Computed values

According to GGA-PBEsol, the (112̄0) surface plane of Li₃LaCSe (No. 156) (4.0 Å thin film) (remark: doubtful: it includes the strain energy of another functional's geometry) has a γ_surf of 0.69 J/m².

At the GGA-PBEsol level, the (112̄0) surface plane of MgSiN₂ (No. 160) (4.6 Å thin film) shows a γ_surf of 1.43 J/m².

According to GGA-PBEsol, the (110) surface plane of intermetallic W₂CoNi (No. 47) (6.4 Å thin film) has a γ_surf of 2.98 J/m².

According to GGA-PBEsol, the (100) surface plane of ordered Hf₀.₅Zr₀.₅Al₃ (No. 107) (6.0 Å thin film) has a γ_surf of 1.89 J/m².